Calculated properties

Task: estimate the PET-MAD-S 1.6 (machine-learned potential) result for indium replacing niobium (In_Nb) in NbWSe3Te (space group P3m1) (1-in-4 replacement) (remark: doubtful: it includes the strain energy of another functional's geometry).
Answer: energy of substitution 3.0 eV

Task: estimate the SCAN result for silicon replacing gallium (Si_Ga) in beta-GaN (1-in-16 replacement) (remark: doubtful: it includes the strain energy of another functional's geometry).
Answer: energy of substitution 0.1 eV

Task: estimate the DFT-PBEsol result for arsenic replacing oxygen (As_O) (1-fold site) in CSiO4 (space group I41md) (1-in-16 replacement).
Answer: energy of substitution 7.3 eV

Task: estimate the DFT (LDA) result for arsenic replacing selenium (As_Se) in AgTlSe (space group Pnma) (1-in-8 replacement) (remark: doubtful: it includes the strain energy of another functional's geometry).
Answer: energy of substitution 1.3 eV

Task: estimate the MACE-MPA-0+D3(BJ) (machine-learned potential) result for iron replacing tungsten (Fe_W) in WMoS2Se2 (space group P-3m1) (1-in-6 replacement).
Answer: energy of substitution 1.6 eV

Q: What does SevenNet-0 (machine-learned potential) give for chlorine replacing oxygen (Cl_O) in MgZnO2 (space group R-3m) (1-in-14 replacement)?
A: The energy of substitution is 4.2 eV.

Q: What does PET-OMAD-S (machine-learned potential) give for chlorine replacing sulfur (Cl_S) (next to 1 Hg and 3 Zn) in HgZnS2 (space group P63mc) (1-in-16 replacement)?
A: The energy of substitution is 0.1 eV.

Task: estimate the DFT (LDA) result for calcium replacing germanium (Ca_Ge) in GeC7 (space group P-43m) (1-in-8 replacement).
Answer: energy of substitution 8.4 eV

Q: What does PET-OMat-S (machine-learned potential) give for Al substituting for Cd (site 2 of 2) in MgCd2Zn3O6 (space group P3m1) (1 in 6)?
A: The energy of substitution is -4.6 eV.

Q: What does PET-OMAD-S (machine-learned potential) give for Bi substituting for Ge in SnGeSTe (space group R3m) (1 in 7) (remark: doubtful: it includes the strain energy of another functional's geometry)?
A: The energy of substitution is 0.1 eV.

Task: estimate the DFT-PBE result for indium replacing silicon (In_Si) (site 1 of 2) in Sn2GeSi3N8 (space group C2) (1-in-6 replacement) (remark: doubtful).
Answer: energy of substitution 4.4 eV

Q: What does DFT-PBE give for gold replacing platinum (Au_Pt) in PtPdNi2Si4 (space group Pm) (1-in-4 replacement)?
A: The energy of substitution is 1.9 eV.

Task: estimate the DFT-PBE result for platinum replacing iridium (Pt_Ir) in HfIr3 (space group Pm-3m) (1-in-24 replacement).
Answer: energy of substitution -0.4 eV

Task: estimate the DFT-PBEsol result for vanadium replacing hafnium in HfAu2 (space group I4/mmm) (1-in-9 replacement).
Answer: energy of substitution 2.0 eV

Task: estimate the DFT-PBEsol result for carbon replacing nitrogen (C_N) (site 4 of 8) in GeSi2N4 (space group Pm) (1-in-16 replacement).
Answer: energy of substitution 3.7 eV

Q: What does r²SCAN+rVV10 give for cadmium replacing indium (Cd_In) in HgInGaTe4 (space group I-4) (1-in-5 replacement) (remark: doubtful: it includes the strain energy of another functional's geometry)?
A: The energy of substitution is 0.7 eV.

Task: estimate the PET-OMat-S (machine-learned potential) result for gallium replacing magnesium (Ga_Mg) in MgCu3S2Se2 (space group P3m1) (1-in-4 replacement).
Answer: energy of substitution 0.4 eV

Q: What does PBE+D3(BJ) give for Ge substituting for Al in InAlP2 (space group P-4m2) (1 in 8) (remark: doubtful: it includes the strain energy of another functional's geometry)?
A: The energy of substitution is 2.0 eV.

Task: estimate the DFT-PBEsol result for molybdenum replacing hafnium (Mo_Hf) in HfZrCN (space group P3m1) (1-in-9 replacement).
Answer: energy of substitution 2.0 eV

Q: What does PBE+D3(BJ) give for tin replacing aluminum (Sn_Al) in LiAlS2 (space group P3m1) (1-in-9 replacement) (remark: doubtful: it includes the strain energy of another functional's geometry)?
A: The energy of substitution is 2.3 eV.

Q: What does DFT-PBEsol give for lutetium replacing cerium (Lu_Ce) in CeMo2CSi2 (space group Cmmm) (biaxially strained by +1% in the ordered crystal's own (110) plane, 1 out of 4) (remark: doubtful)?
A: The energy of substitution is 0.6 eV.

Task: estimate the DFT-PBEsol result for copper replacing lead (Cu_Pb) in PbSnSSe (space group R3m) (1-in-7 replacement).
Answer: energy of substitution 1.3 eV

Task: estimate the PBE+D3(BJ) result for silicon replacing phosphorus (Si_P) in In3Ga3P2As4 (space group P2) (1-in-4 replacement) (remark: doubtful: the cell isn't fully relaxed).
Answer: energy of substitution 1.5 eV

Q: What does DFT-PBE give for zirconium replacing hafnium (Zr_Hf) in CdI2-type HfSe2 (1-in-9 replacement) (remark: doubtful: it includes the strain energy of another functional's geometry)?
A: The energy of substitution is 0.1 eV.

Q: What does DFT (LDA) give for germanium replacing gallium (Ge_Ga) in CdZnGa4O8 (space group F-43m) (1-in-8 replacement) (remark: doubtful: it includes the strain energy of another functional's geometry)?
A: The energy of substitution is 1.7 eV.

Q: What does DFT-PBEsol give for indium replacing silicon (In_Si) (10-fold site) in TiTaSi4 (space group F222) (1-in-24 replacement)?
A: The energy of substitution is 1.8 eV.

Task: estimate the rev-vdW-DF2 result for germanium replacing arsenic (Ge_As) in CdZnAs4 (space group F222) (1-in-16 replacement) (remark: doubtful: it includes the strain energy of another functional's geometry).
Answer: energy of substitution 0.9 eV

Q: What does MACE-MPA-0 (machine-learned potential) give for nitrogen replacing carbon (N_C) (site 4 of 4) in Si8C5Ge3 (space group P-4) (1-in-10 replacement)?
A: The energy of substitution is -0.8 eV.

Task: estimate the DFT-PBE result for chlorine replacing sulfur (Cl_S) in AgBiS (space group Pnma) (1-in-8 replacement).
Answer: energy of substitution -0.1 eV

Q: What does DFT-r2SCAN give for aluminum replacing lead (Al_Pb) (site 1 of 5) in Pb5S3SeTe (space group R3m) (1-in-20 replacement) (remark: doubtful: it includes the strain energy of another functional's geometry)?
A: The energy of substitution is 0.3 eV.

Task: estimate the optB88-vdW result for antimony replacing tellurium (Sb_Te) (6-fold site) in GeBi2Te4 (space group R-3m) (1-in-16 replacement) (remark: doubtful: it includes the strain energy of another functional's geometry).
Answer: energy of substitution 1.1 eV

Q: What does DFT-PBEsol give for aluminum replacing tin (Al_Sn) in HfSnS4 (space group Imma) (1-in-4 replacement)?
A: The energy of substitution is -0.9 eV.